## Ga2Al5As7 [C2, #5], C2 site ordering, fraction of unlike pairs = 43%
GFN1-xTB (tight binding) results
energy relative to the C2 order with 48% unlike pairs: 1.553 meV/atom